Computed values

In the lab, MgAg (Pm-3m) shows a resistivity of 4.873 μΩ cm. At the DFT (PBEsol) level, MgAg in I41/amd shows a resistivity at 300 K of 4.5 μΩ cm.
At the DFT (PBEsol) level, Heusler LiNi₂Ge shows a resistivity at 300 K of 8.7 μΩ cm.
At the r2SCAN meta-GGA level, Sc2SnC in P63/mmc shows a resistivity at 300 K of 35.4 μΩ cm.
At the r2SCAN meta-GGA level, PrNi2Si2 in I4/mmm shows a resistivity at 300 K of 19.2 μΩ cm.